Simulation summary

* TiSn3S2Se6 in P3m1, at 1.5 gigapascals: PBE+D3(BJ) volume 22.8 A^3/atom
* BaSrNb2O6 in Fm-3m: MACE-MPA-0 (machine-learned potential) lowest q = 0 optical phonon frequency ν_opt (minus sign if imaginary) -51.07 cm^-1